{"compound": "As5Br4Ca10Cl", "space_group": "R-3m", "method": "DFT (PBE)", "effective mass of electrons [m_e]": 0.27}
{"compound": "CdZnS2", "space_group": "Pm", "system": "+0.75% biaxial strain in the (001) plane", "method": "PBE+D3(BJ)", "effective mass of electrons [m_e]": 0.15}
{"compound": "ordered ZnSe0.875Te0.125", "space_group": "R3m", "system": "+1.5% uniaxial deformation along [0001]", "method": "DFT (PBEsol)", "remark": "doubtful: the gap is so narrow that the bands may be inverted", "effective mass of electrons [m_e]": 0.08}
{"compound": "AsBiLi2O8Pd4", "space_group": "P4mm", "method": "DFT (PBE)", "effective mass of electrons [m_e]": 0.51}